First-principles data

formula  symmetry  case  theory  remark  result
MgO (magnesium monoxide)  -  substitutional Zn impurity at the Mg site (ZnMg), M$_{tot}$ = 1 μ_B at q = +1, M$_{tot}$ = 0 μ_B at q = 0  r²SCAN + one-dimensional multiphonon theory with HSE06 coupling  one charge would lose its carrier to a band; from an extrapolated curve; such values missed their lab check badly, and real capture can be far faster  direct multiphonon-emission cross section for valence-band hole capture at 300 K, q = 0 1.3e-20 cm²
zinc-blende GeSi  No. 216  substitutional O impurity at the Ge site (OGe), ordered model, charge -1, 1 unpaired electron, O relaxed off the site, like an interstitial beside a vacancy, no free-carrier scattering, 1e20 defects/cm³, 300 K, relaxation-time approximation  r²SCAN + T-matrix and Boltzmann transport  this method missed its lab check on dopants that give free carriers; leaves out scattering by the defect's spin or reorientation; the real, disordered material conducts heat much less well  phonon frequency at 50% cumulative lattice thermal conductivity 1.2 THz; MFP at the 50% point of the phonon thermal conductivity accumulation function 820 nm
bare (001) face of tetragonal W$_{2}$N adopting the β-Mo$_{2}$N structure  -  ordered monolayer of the carboxylic acid C5H10O2 (R-COOH → RCOO* + ½ H2, R = butyl)  optB88-vdW on rev-vdW-DF2 geometries  this kind of calculation missed its lab check  grafting density σ with the lower energy per molecule (tested at 3.64 and 5.46) 3.64 molecules/nm²
the aqueous half-reaction [As(C6H4O2)(OH)4]⁻ + 2 H⁺ + 2 e⁻ ⇌ [AsO(C6H4O2)]⁻ + 3 H2O  -  ligand, in any protonation state: catecholate  ωB97M-V/SMD//B3LYP-D4 with 12 explicit outer waters plus a DLPNO-CCSD(T) correction found without them  the method's mean absolute error on like measurements is 0.08 V  standard half-cell reduction potential versus SHE 0.67 V
LiIr3  Imm2  (110) top surface, current along [001], single crystal with fully diffuse surfaces  r²SCAN + a Boltzmann size-effect model  not checked against measurements; its bulk resistivity comes from a calculation that missed its lab check  electrical resistivity at T = 295 K for a square cross-section interconnect line with 5 nm width 33.6 μΩ·cm; electrical resistivity at T = 295 K for a square cross-section interconnect line with 10 nm width 25.0 μΩ·cm; electrical resistivity at T = 295 K for a square cross-section interconnect line with 20 nm width 21.0 μΩ·cm
Si (elemental silicon)  -  Ga-Ga pair (GaSi–GaSi), M$_{tot}$ = 1 μ_B at q = -1, M$_{tot}$ = 0 μ_B at q = -2  HSE06 + one-dimensional multiphonon theory  the pair isn't bound at some charges; other routes probably dominate; such values missed their lab check badly, and real capture can be far faster  direct multiphonon-emission cross section for conduction-band electron capture at 300 K, q = -1 1.4e-19 cm²; direct multiphonon-emission cross section for conduction-band electron capture at 150 K, q = -1 7.1e-20 cm²; direct multiphonon-emission cross section for conduction-band electron capture at 450 K, q = -1 1.7e-19 cm²; direct multiphonon electron capture coefficient at 300 K for the defect in charge state -1 2.9e-12 cm³/s; E$_{σ}$ for electron capture near 300 K, initial charge state q = -1 0.02 eV
rutile GeO2 (P42/mnm) with H on 1.04% of the O sites (7.5×10²⁰ cm⁻³)  -  periodic array of neutral dopants, at the undoped r2SCAN lattice, no spin-orbit coupling  r2SCAN meta-GGA  the same calculation in HSE06 missed its lab check  calculated ΔE$_{g}$ (undoped host, same electron density, jellium background) 0.001 eV; absorption-edge upshift ΔE (undoped host + jellium, same electron concentration n) 1.050 eV; m*$_{e}$,opt of the undoped host at matched carrier density with jellium compensation 0.412 m_e; unscreened ω$_{p}$ of the jellium-compensated pristine host at equal electron concentration 1.58 eV
GaN (gallium mononitride)  -  vacancy-Ge pair (VGa–GeGa), M$_{tot}$ = 2 μ_B at q = 0, M$_{tot}$ = 1 μ_B at q = -1  HISS  from an extrapolated curve; such barriers missed their lab check, and real ones can be far lower  classical thermal barrier for electron capture from the 1D configuration-coordinate model, starting charge state 0 0.71 eV; classical hole-capture energy barrier from the crossing of the configuration-coordinate curves, initial charge -1 0.58 eV